DFT results

With HSE, we obtain for a neutral missing indium atom (VIn) in Ga₂InAs₂Sb in Cm (36-atom cell) a calculated width of the largest electronic gap close to EF of 0.558 eV and a calculated gap between the highest occupied and lowest unoccupied levels of 0.000 eV.
Calculations on the (11-20) surface plane of PtRh₂Ir in R-3m (4.1 Å film) with r²SCAN yield a work function of 4.72 eV.
Calculations on molybdenum at the niobium position (MoNb) in NiNb₂ in I4/mcm (1 in 16) with mBEEF (remark: doubtful: it includes the strain energy of another functional's geometry) yield a ΔE_sub of 0.35 eV.
Calculations on zinc at the aluminum position (ZnAl) (next to 6 Al and 6 Ga) in ordered Ga₀.₄Al₀.₆ in R-3m (1 in 21) with r²SCAN yield a ΔE_sub of 0.11 eV.
With r²SCAN+rVV10, we obtain for a neutral hydrogen interstitial defect (Hᵢ) in PbPdF₆ in R-3m (32-atom cell) a net μ_spin per cell of 1 Bohr magnetons and a largest single-site spin moment (m_max) of 0.638 Bohr magnetons.
With HSE, we obtain for sodium at the iridium position (NaIr) in Sn₂Ir in Fm-3m (1 in 8) an average DOS within approximately ±0.4 eV of the Fermi level of 0.278 states/eV per atom.
With r²SCAN+D3(BJ), we obtain for an isolated sheet of TcCl₃ in C2/m (1 layer) a calculated band-gap energy of 0.00 eV.
With HSE, we obtain for niobium at the tantalum position (NbTa) in CsB₂TaO₆ in Pmn2₁ (1 in 4) (remark: doubtful: it includes the strain energy of another functional's geometry) a ΔE_sub of 0.78 eV.
With rev-vdW-DF2, we obtain for ZrSn3Te8 in P2/m an atomic volume of 31.6 Å³/atom.
Calculations on the (100) surface plane of BeGeN₂ in Pna2₁ (12.9 Å film) with optB86b-vdW yield an electron affinity (EA) of 4.17 eV.
Calculations on an isolated sheet of ordered In₀.₅Ga₀.₅Se in P3m1 (3 layers) with LDA (remark: doubtful) yield an electron affinity (EA) of 4.82 eV.
Calculations on the (11-20) surface plane of AuAgBa₂As₂ in P-6m2 (4.5 Å film) with r²SCAN+SOC (remark: doubtful: it includes the strain energy of another functional's geometry) yield a surface formation energy of 0.70 J m-2.
Calculations on a thin (110)-oriented layer of Pd₂Pt₃ (about 8 Å thick ({100} on the underlying cubic axes), with Au for the outermost Pd) with r²SCAN yield an average DOS within approximately ±0.2 eV of the Fermi level of 1.380 states/eV per atom.
Calculations on the (110) surface plane of CoTi₂ in I4/mmm (10.4 Å film) with r²SCAN (remark: doubtful: it includes the strain energy of another functional's geometry) yield a surface formation energy of 2.14 J m-2.
With DD-r²SCANH, we obtain for Ti₃SiO₈ in Pm a calculated width of the largest electronic gap close to EF of 5.607 eV and a calculated gap between the highest occupied and lowest unoccupied levels of 5.607 eV.
Calculations on the (0001) surface plane of Zn₄CuAu₂ in R-3m (20.4 Å film) with BLYP (remark: doubtful: it includes the strain energy of another functional's geometry) yield a surface formation energy of 0.44 J m-2.